First-principles data

We ran r²SCAN+rVV10 on a Sn substitutional on Ga (Sn_Ga) in Hf4FeGa (space group P4/mcc, No. 124) (substitution level 1/4) (remark: doubtful: it includes the strain energy of another functional's geometry) and found that its substitution energy is 0.17 eV. We ran PET-OMat-S (machine-learned potential) on In substituting for Al (site 3 of 7) in GaAl7Sb8 (space group P3m1) (1 in 21) and found that its substitution energy is 0.15 eV.